Simulation summary

the reaction CoCp(CO)2* → CoCp(CO)* + CO* on Si-terminated CoSi2(111) precovered with 6.1 I per nm², 1.49 nm² cell / RPBE//rev-vdW-DF2 (remark: the layer rearranges into a higher form than its reference, and a lower one may exist; the search may have missed a lower arrangement of the layer; it binds differently on the clean surface) / energy of the transition state less that on the clean surface, both relative to the gas 2.76 eV
BP (space group F-43m) doped with 6.7×10²⁰ cm⁻³ Ge occupying 1.56% of the P sublattice, periodically repeated neutral dopants, lattice constants fixed at the undoped r2SCAN values, no SOC / LAK on r2SCAN geometries (remark: the same calculation in HSE06 missed its lab check) / optical effective mass (undoped host with as many holes in rigid bands) 0.398 m_e / unscreened plasma energy (undoped host with as many holes in rigid bands) 1.52 eV
Y adatom on bare MgO(100) / rev-vdW-DF2 (remark: the same calculation in r2SCAN+rVV10 missed its lab check on barriers; the program warned about an electronic state) / hopping diffusion barrier in the easiest direction 0.714 eV
HfO2 (Pca21), F on O's site next to Sr on Hf's site, in its lowest form at each charge / r2SCAN (remark: not checked against measurements) / lowest principal value of the elastic dipole (positive if it expands the crystal) (charge -1, Fermi level at the valence band top) 14.6 eV / middle principal value of the elastic dipole (positive if it expands the crystal) (charge -1, Fermi level at the valence band top) 17.0 eV / highest principal value of the elastic dipole (positive if it expands the crystal) (charge -1, Fermi level at the valence band top) 24.3 eV
Pt_6 on clean rutile TiO2(110), lowest total energy among the structures sampled, no cluster-surface reaction / rev-vdW-DF2 (remark: the same calculation in r2SCAN+rVV10 missed its lab check; depends on the slab's thickness) / binding energy per atom against isolated adatoms (positive if bound) 1.71 eV / energy to detach one atom as an isolated adatom 2.17 eV / energy per atom relative to the bulk metal 1.67 eV / energy to split into adsorbed clusters of 4 and 2 atoms 3.03 eV / energy to split into adsorbed clusters of 3 and 3 atoms 2.55 eV
the reaction (CH3)3CNH2* + O* → (CH3)3CNH* + OH* on Mo(110) precovered with 10.7 O per nm², 1.12 nm² cell / harmonic transition-state theory on r2SCAN+rVV10//rev-vdW-DF2 (remark: the same calculation in rev-vdW-DF2 missed its lab check on clean surfaces' barriers; the layer has a lower arrangement that the search missed; the layer rearranges into a higher form than its reference, and a lower one may exist; may be too fast, as any rise to the separated fragments isn't counted) / log10 of the forward rate constant in s⁻¹ (200 °C, per site at unit coverages) 2.0 / log10 of the forward rate constant in s⁻¹ (300 °C, per site at unit coverages) 3.8 / log10 of the forward rate constant in s⁻¹ (400 °C, per site at unit coverages) 5.1
Si on Hf's site near the interface of amorphous HfO2 on amorphous In3GaZn2O8, 2.5 Å into the amorphous HfO2 from interface 1, at a site bonded to 8 O / r2SCAN (remark: one site in one model; shallow levels aren't counted) / stable charge with the Fermi level at the VBM of amorphous In3GaZn2O8 2 e / stable charge with the Fermi level at the CBM of amorphous In3GaZn2O8 0.00 e
gas-phase dissociative ionization e⁻ + GeCl2(OMe2) → GeCl(OMe2) + Cl⁺ + 2 e⁻ / CCSD(T)//ωB97X-D3(BJ) (remark: not checked against measurements) / thermochemical threshold energy at 0 K 17.01 eV
Al(111) (clean surface), C atom (in C4F4; bonded to F and 2 C; C-F 1.35 Å, C-C 1.35 to 1.45 Å) of reacted hexafluorobutadiene (split into 2 × F (on Al) and C4F4 (on Al)), 0.91 nm⁻² coverage / RPBE ΔSCF on r2SCAN+rVV10 geometries (remark: not checked against measurements; other products may be lower) / core-level C 1s binding-energy shift (relative to C bonded to 2 C and F in gaseous C4F6, after adding the adsorbate-free surface's work function) -3.79 eV
TiB2 (P6/mmm), interstitial Os / optB86b-vdW on r2SCAN geometries (remark: not checked against measurements; may not be converged with the cell's size; it pushes an atom of B off its site) / solution energy (against bulk Os) 11.52 eV
the reaction AlH(CH3)2* + RuF5* → AlH(CH3)2F* + RuF4* on Al/Ru-terminated RuAl(110) / harmonic transition-state theory on rev-vdW-DF2 (remark: this method missed its lab check on barriers; close to its periodic image, so may depend on the cell's size; only an estimate, as no saddle converged) / log10 of the forward rate constant in s⁻¹ (200 °C, per site at unit coverages) 3.1 / log10 of the forward rate constant in s⁻¹ (300 °C, per site at unit coverages) 4.9 / log10 of the forward rate constant in s⁻¹ (400 °C, per site at unit coverages) 6.1 / log10 of the backward rate constant in s⁻¹ (300 °C, per site at unit coverages) -3.4
CH2OH adsorbed on Ru(10-15) precovered with 1.8 (EtCp) per nm², 1.69 nm² cell / r2SCAN+rVV10//rev-vdW-DF2 (remark: the same calculation in rev-vdW-DF2 missed its lab check on clean surfaces) / formation energy (against CH4(g), H2O(g) and H2(g)) 0.67 eV
alpha-Al2O3, Zr–Si defect pair (Zr_Al–Si_Al), charge -1, spin 1/2, about C1 symmetry, nucleus: O with 2 Al at 1.71 to 1.75 Å and 1 Zr at 2.11 Å, 2.11 Å from the atom with the most spin / HSE06 (remark: this charge is never the stable one) / isotropic ¹⁷O hyperfine coupling a -4.69 MHz / axial ¹⁷O hyperfine coupling b (A∥ = a + 2b) -7.05 MHz / quadrupole coupling eQVzz/h of ¹⁷O -3.17 MHz / field-gradient asymmetry η 0.67 / net spin on the atom (in its Voronoi cell) 0.070 electrons / net s spin on the atom (in its PAW sphere) 0.001 electrons
TaAs (I41md), free-standing 2.34 nm thick (001) film, 16 atomic layers, unlike faces with the top one Ta-terminated, 300 K, current along the less conductive in-plane <100> axis / r2SCAN (remark: not checked against measurements; a lower magnetic state may have been missed; the relaxation wasn't fully converged; magnetic here, unlike the bulk, perhaps spuriously) / ballistic conductance per width (Fermi level shifted by -0.2 eV) 8.32 G₀/nm / ballistic conductance per width (Fermi level shifted by -0.1 eV) 6.76 G₀/nm / ballistic conductance per width (Fermi level shifted by +0.1 eV) 4.68 G₀/nm / ballistic conductance per width (Fermi level shifted by +0.2 eV) 4.31 G₀/nm
bare wz-ZnO(10-10), recoil ejection of Zn from the surface, PKA: Zn, 3 Zn-O bonds to the surface, depth 0.34 Å below the highest atom, polar angle 25° from the outward normal, random unblocked azimuth, 1.34 nm² cell, 0 K / r2SCAN / mean length of its Zn-O bonds to the surface (before the kick) 1.90 Å / Bader charge of the kicked Zn (before the kick) 1.22 e / mean Bader charge of the O bonded to it (before the kick) -1.24 e
a-In-Ga-O (cation ratio In:Ga = 1:5), O atom (bonded to 2 Ga at 1.77 to 1.81 Å), undefected host, quenched structure no. 6 / r2SCAN with semicore states (remark: such values missed their lab check; a learned potential made the glass) / quadrupole coupling C_Q of ¹⁷O 5.06 MHz
a-Ga-Zn-O (cation ratio Ga:Zn = 2:1), O atom (bonded to 2 Ga and 1 Zn; 2.55 Å from the defect) at an O vacancy holding two H (charge 0; as two H on metals; the missing O was bonded to 2 Ga and 1 Zn; nearest metals Ga at 2.0 Å, Zn at 2.0 Å, Ga at 2.3 Å, Ga at 3.2 Å and Ga at 3.2 Å) / LAK on r2SCAN geometries (remark: such values missed their lab check; a learned potential made the glass) / quadrupole coupling C_Q of ¹⁷O -4.66 MHz
bare Si(100), with buckled dimers (p(2×2)), band of the rock of CH3 bonded to N (mixed with the antisymmetric N-C stretch of CH3 bonded to N; the 3rd highest in wavenumber of 3 such; 2 modes per cell) at the reacting site after the step HfCp(NMe2)3 → Hf(C5H5)(NMe2)2* + NMe2*, 1.2 nm² cell / PBEsol (remark: not checked against measurements; the product may have lower forms; rough, from few k-points) / infrared intensity (per cell, summed over both in-plane directions) 8.0 km/mol
low quartz SiO2(0001) with 9.7 F per square nanometre, etch step (*O)SiF3 + Cl2(g) → *OCl + SiClF3(g) (Cl2 breaking the last Si-O back bond; once the site has reacted with 1 HF), lateral cell area of 1.44 nm² / transition-state theory on ωB97M-V//r2SCAN+rVV10 with a CCSD(T) cluster correction (remark: r2SCAN+rVV10 missed its lab check on barriers; a lower path may exist) / log10 of the rate of crossing the barrier in s⁻¹ (from the gas at 1 Torr, per free site, 25 °C) -50.2 / log10 of the rate of crossing the barrier in s⁻¹ (from the gas at 1 Torr, per free site, 250 °C) -27.8 / log10 of the rate of crossing the barrier in s⁻¹ (from the gas at 1 Torr, per free site, 600 °C) -15.7 / log10 of the rate constant of crossing the barrier in s⁻¹ (from the adsorbed state, 25 °C) -43.9 / log10 of the rate constant of crossing the barrier in s⁻¹ (from the adsorbed state, 250 °C) -20.3
cubic Nb3Al (Pm-3n, #223), freestanding 1.01 nm thick membrane with (110) surface orientation, made, slab of 11 atomic planes cleaved to leave Nb 0.92 Å above the underlying Al plane on each face, conduction along [001] at 300 K / RPBE on rescaled r2SCAN geometries (remark: not checked against measurements; functionals differ widely on its moments) / ballistic conductance per width (Fermi level shifted by -0.2 eV) 6.04 G₀/nm / ballistic conductance per width (Fermi level shifted by -0.1 eV) 6.68 G₀/nm / ballistic conductance per width (Fermi level shifted by +0.1 eV) 6.12 G₀/nm / ballistic conductance per width (Fermi level shifted by +0.2 eV) 4.31 G₀/nm
HI adsorbed on the (111) surface of rhodium precovered with 1.3 hfac per nm², 1.57 nm² cell, hfac: hexafluoroacetylacetonate / rev-vdW-DF2 (remark: this method missed its lab check on clean surfaces) / adsorption energy (negative if bound) -1.00 eV
2H-WSe2 (P63/mmc), O on Se's site next to Ta on W's site, 2H polytype, at the measured lattice, charge -1 / r2SCAN / Bader charge of W (mean over 2 atoms 2.4 Å from the defect's centre) 1.25 e / Bader charge of Se (one atom 2.5 Å from the defect's centre) -0.61 e / Bader charge of Se (mean over 2 atoms 2.8 Å from the defect's centre) -0.65 e / Bader charge of Se (mean over 2 atoms 3.4 Å from the defect's centre) -0.64 e / Bader charge of W (mean over 2 atoms 3.5 Å from the defect's centre) 1.07 e / Bader charge of Se (mean over 2 atoms 3.5 Å from the defect's centre) -0.57 e
glassy WO3, reaction W-O + NH3 → W-NH2 + H-O of one molecule with one W-O bond, representative scissile bond of 1.93 Å, attacked W center 6-fold coordinated by O, departing O 2-fold by W with a bond angle of 109° / r2SCAN on r2SCAN+rVV10 geometries (remark: the same calculation in r2SCAN+rVV10 missed its lab check on reaction energies; a learned potential made the glass; its cells are open ones, with large voids; the search is unsure in glasses with a metal; the attacked bond doesn't fully break) / reaction energy (from the free gas and the empty glass, negative if favourable) 0.28 eV
bare GaN(10-10), surface Ga atom (bonded to 3 N, and to Cl of the adsorbate; level with the adsorbate-free surface's top heavy atom) beside reacted AlCl3 (split into AlCl2 (on Ga and N) and Cl (on Ga)), coverage 1.01 per nm² / r2SCAN on r2SCAN+rVV10 geometries (remark: other products may be lower) / Bader charge of Ga (ground state) 1.61 e / Bader charge of Ga (with the core hole, counting its charge) 1.91 e